Calculated properties

formation of FH2Si–AlH–NH2 from AlH and FH2Si–NH2 by insertion
functional: CCSD(T) at the basis limit
entrance-channel well depth: 45.07 kJ mol⁻¹
ΔE‡ for insertion: 35.98 kJ mol⁻¹
ΔE_rxn: -125.35 kJ mol⁻¹

formation of H3Si–SiHCl–NH2 from SiHCl and H3Si–NH2 by insertion
functional: CCSD(T) (PySCF, basis: cc-pV(T+d)Z)
entrance-channel well depth: 83.84 kJ mol⁻¹

the insertion of GaH into H3Si-OH
functional: CCSD(T) (PySCF, basis: cc-pV(T+d)Z)
entrance-channel well depth: 18.50 kJ mol⁻¹

formation of H3Ge–SiHCl–OH from SiHCl and H3Ge–OH by insertion
functional: CCSD(T) at the basis limit
entrance-channel well depth: 77.27 kJ mol⁻¹
ΔE‡ for insertion: -46.21 kJ mol⁻¹
ΔE_rxn: -282.41 kJ mol⁻¹

the insertion of CF(OH) into H3CH2Si-NH2
functional: ωB97M-V (PySCF, def2-TZVPD)
entrance-channel well depth: -58.94 kJ mol⁻¹

the insertion of SiF(OH) into H3Si-OH
functional: CCSD(T) at the basis limit
entrance-channel well depth: 18.53 kJ mol⁻¹
ΔE‡ for insertion: 33.46 kJ mol⁻¹
ΔE_rxn: -155.78 kJ mol⁻¹